{"compound": "monoclinic As1 O13 Pb4 Sn2 Ta1", "space_group": "Pc, #7", "method": "Boltzmann equation in r2SCAN", "off-diagonal share of κ_lat at 300 K with the r2SCAN meta-GGA [%]": 54, "κph anisotropy ratio (max/min, 300 K, r2SCAN-BTE)": 1.09, "worst-direction phonon thermal conductivity kph at 300 K (Boltzmann transport, r2SCAN) [W/mK]": 1.16, "mode-averaged phonon linewidth normalized by frequency at 300 K with the r2SCAN meta-GGA [%]": 3.9, "orientation-averaged phonon thermal conductivity at 300 K from r²SCAN Boltzmann transport calculations [W/mK]": 1.20}
{"compound": "beta-calcium nitride", "method": "Boltzmann equation in r2SCAN", "off-diagonal share of κ_lat at 300 K with the r2SCAN meta-GGA [%]": 6.00, "κph anisotropy ratio (max/min, 300 K, r2SCAN-BTE)": 1.18, "worst-direction phonon thermal conductivity kph at 300 K (Boltzmann transport, r2SCAN) [W/mK]": 6.96, "mode-averaged phonon linewidth normalized by frequency at 300 K with the r2SCAN meta-GGA [%]": 1.9, "orientation-averaged phonon thermal conductivity at 300 K from r²SCAN Boltzmann transport calculations [W/mK]": 7.38}
{"compound": "scheelite-type lead tungstate", "method": "Boltzmann equation in r2SCAN", "off-diagonal share of κ_lat at 300 K with the r2SCAN meta-GGA [%]": 22, "κph anisotropy ratio (max/min, 300 K, r2SCAN-BTE)": 1.07, "worst-direction phonon thermal conductivity kph at 300 K (Boltzmann transport, r2SCAN) [W/mK]": 1.39, "mode-averaged phonon linewidth normalized by frequency at 300 K with the r2SCAN meta-GGA [%]": 4.1, "orientation-averaged phonon thermal conductivity at 300 K from r²SCAN Boltzmann transport calculations [W/mK]": 1.45}
{"compound": "monoclinic Ga2 O9 Tb4", "space_group": "P2_1/c, #14", "method": "Boltzmann equation in r2SCAN", "off-diagonal share of κ_lat at 300 K with the r2SCAN meta-GGA [%]": 22, "κph anisotropy ratio (max/min, 300 K, r2SCAN-BTE)": 1.32, "worst-direction phonon thermal conductivity kph at 300 K (Boltzmann transport, r2SCAN) [W/mK]": 2.05, "mode-averaged phonon linewidth normalized by frequency at 300 K with the r2SCAN meta-GGA [%]": 3.4, "orientation-averaged phonon thermal conductivity at 300 K from r²SCAN Boltzmann transport calculations [W/mK]": 2.39}
{"compound": "monoclinic Mo1 O6 Sr3", "space_group": "P2_1/c, #14", "method": "Boltzmann equation in r2SCAN", "off-diagonal share of κ_lat at 300 K with the r2SCAN meta-GGA [%]": 31, "κph anisotropy ratio (max/min, 300 K, r2SCAN-BTE)": 1.18, "worst-direction phonon thermal conductivity kph at 300 K (Boltzmann transport, r2SCAN) [W/mK]": 1.52, "mode-averaged phonon linewidth normalized by frequency at 300 K with the r2SCAN meta-GGA [%]": 5.6, "orientation-averaged phonon thermal conductivity at 300 K from r²SCAN Boltzmann transport calculations [W/mK]": 1.62}
{"compound": "orthorhombic Cu2 S2 Se2 Sn1 Zn1", "space_group": "Fmm2, #42", "method": "Boltzmann equation in r2SCAN", "off-diagonal share of κ_lat at 300 K with the r2SCAN meta-GGA [%]": 2.00, "κph anisotropy ratio (max/min, 300 K, r2SCAN-BTE)": 1.33, "worst-direction phonon thermal conductivity kph at 300 K (Boltzmann transport, r2SCAN) [W/mK]": 6.14, "mode-averaged phonon linewidth normalized by frequency at 300 K with the r2SCAN meta-GGA [%]": 2.4, "orientation-averaged phonon thermal conductivity at 300 K from r²SCAN Boltzmann transport calculations [W/mK]": 7.20}
{"compound": "monoclinic ordered MgHg0.25Cd0.75ZnAs2", "space_group": "C2/c, #15", "method": "Boltzmann equation in r2SCAN", "off-diagonal share of κ_lat at 300 K with the r2SCAN meta-GGA [%]": 56, "κph anisotropy ratio (max/min, 300 K, r2SCAN-BTE)": 1.21, "worst-direction phonon thermal conductivity kph at 300 K (Boltzmann transport, r2SCAN) [W/mK]": 0.46, "mode-averaged phonon linewidth normalized by frequency at 300 K with the r2SCAN meta-GGA [%]": 5.4, "orientation-averaged phonon thermal conductivity at 300 K from r²SCAN Boltzmann transport calculations [W/mK]": 0.52}
{"compound": "orthorhombic indium(III) iodide (InI3)", "space_group": "Fddd, #70", "method": "Boltzmann equation in r2SCAN", "off-diagonal share of κ_lat at 300 K with the r2SCAN meta-GGA [%]": 20, "κph anisotropy ratio (max/min, 300 K, r2SCAN-BTE)": 1.67, "worst-direction phonon thermal conductivity kph at 300 K (Boltzmann transport, r2SCAN) [W/mK]": 0.46, "mode-averaged phonon linewidth normalized by frequency at 300 K with the r2SCAN meta-GGA [%]": 4.3, "orientation-averaged phonon thermal conductivity at 300 K from r²SCAN Boltzmann transport calculations [W/mK]": 0.65}